First-principles data

[r2SCAN+rVV10] TlSbP2Se6 [P21], (10-1) facet: IP = 5.8 eV
[r2SCAN+D4] TiSe3 [P21/m]: Wulff shape elongation = 2.76, equilibrium morphology flatness = 1.55, dominant facet family's share of the equilibrium crystal shape (ECS) area = 39 %, area-weighted mean surface energy from the Wulff construction = 0.25 J/m^2, 5 nm particle formation energy = -0.912 eV atom⁻¹, degree of sphericity of the equilibrium crystal habit = 0.77